First-principles data

1. HfSnGe2O8 in I-4, Al-on-Ge substitution (Al_Ge) (site 1 of 2), 1 out of 8: PBE ΔE_sub -1.32 eV
2. Pb2SnGeCl8 in Pm: PET-OMat-S (machine-learned potential) formation energy per atom -1.20 eV atom⁻¹
3. Au, slab cut parallel to the (111) plane, thickness: approx. 7 Å: revPBE workfunction 5.11 eV
4. WN(10-10) in P6_3mc, 5.1 Å thick film: PBE density of states within about 0.4 eV of the Fermi energy 0.805 states/eV per atom
5. La2GaAl2As(010) in Imm2, 6.5 Å thick film: MACE-MPA-0 (machine-learned potential) surface energy γ 0.84 J m-2
6. Li3Ag2 in P4/mmm: r2SCAN calculated E_gap 0.00 eV
7. NiCuAl in P3m1, Ge-on-Al substitution (Ge_Al), x_Ge = 25%: rev-vdW-DF2 density of states within about 0.4 eV of the Fermi energy 0.568 states/eV per atom
8. orthorhombic GeS in Pnma, sheet, 4 layers: LDA cleaving energy 0.58 J m-2
9. CaF2-type NiSi2(111), 18.7 Å thick film: PBE density of states within about 0.2 eV of the Fermi energy 0.313 states/eV per atom
10. K3RbCd4Cl12 in Im-3m: MACE-MPA-0 (machine-learned potential) V/N 29.3 Å^3/atom
11. CaAlAs in P3m1: LDA density of states within about 0.2 eV of the Fermi energy 0.106 states/eV per atom
12. AgCuS in Pnma: r2SCAN formation energy per atom -0.19 eV atom⁻¹